Simulation summary

| crystal | case | theory | remark | highest-frequency Γ mode without LO–TO splitting [cm^-1] |
|---|---|---|---|---|
| monoclinic Cu₂SnS₃ | at 3 GPa | DFT-PBEsol | without LO-TO splitting | 364 |